DFT results

RbTaWO6 (Ima2) / r²SCAN / enthalpy of formation -2.70 eV atom⁻¹
MnFeB2O6 (No. 2) / r2SCAN+U / enthalpy of formation -2.26 eV atom⁻¹
Zn2Pt2Mg (No. 12) / r²SCAN / enthalpy of formation -0.61 eV atom⁻¹
MoCuRbBr6 (No. 5) / r2SCAN+U+rVV10 / enthalpy of formation -0.94 eV atom⁻¹
Ta8Al (I4/mmm) / r²SCAN / enthalpy of formation -0.05 eV atom⁻¹
RuKCl6 (No. 148) / r2SCAN+rVV10 / enthalpy of formation -1.14 eV atom⁻¹
Y6O5F8 (P1) / r²SCAN / enthalpy of formation -4.22 eV atom⁻¹
CoIr (C2/m) / r²SCAN / enthalpy of formation 0.06 eV atom⁻¹
NbAg7S6 (No. 1) / r²SCAN / enthalpy of formation -0.34 eV atom⁻¹
Ga2PdNi5 (No. 55) / r²SCAN / enthalpy of formation -0.28 eV atom⁻¹
V2Ba2F11 (No. 145) / r2SCAN+U / enthalpy of formation -3.52 eV atom⁻¹
YAuSnTe3 (P21/m) / r2SCAN+rVV10 / enthalpy of formation -0.74 eV atom⁻¹